Calculated properties

tetragonal NaAgI2 [P4/mmm] by r2SCAN → magnetic moment per atom 0.0 Bohr magnetons per atom
tetragonal Mn2OSe [P-4m2] by HSE06 → magnetic moment per atom 0.0 Bohr magnetons per atom
hexagonal Hf2Ta3Ge3C [P63/mcm] by r2SCAN → magnetic moment per atom 0.0 Bohr magnetons per atom
β-RuP4 by r2SCAN → magnetic moment per atom 0.0 Bohr magnetons per atom
monoclinic MgNi5O6 [C2/m] by r2SCAN+U (remark: the magnetic order is undecided) → magnetic moment per atom 0.2 Bohr magnetons per atom
orthorhombic YMnCu [Imma] by r2SCAN → magnetic moment per atom 0.0 Bohr magnetons per atom
orthorhombic In2CrBr4 [Cmce] by r2SCAN+rVV10 → magnetic moment per atom 0.6 Bohr magnetons per atom
tetragonal ScFeGa4Al [P4/mmm] by r2SCAN → magnetic moment per atom 0.0 Bohr magnetons per atom
corundum-type Lu2S3 by PBE → magnetic moment per atom 0.0 Bohr magnetons per atom
rhombohedral BiInO3 [R3c] by r2SCANh → magnetic moment per atom 0.0 Bohr magnetons per atom
KCa9 [P4/mmm] by r2SCAN → magnetic moment per atom 0.0 Bohr magnetons per atom
monoclinic NaMnF4 [C2/c] by HSE06 → magnetic moment per atom 0.0 Bohr magnetons per atom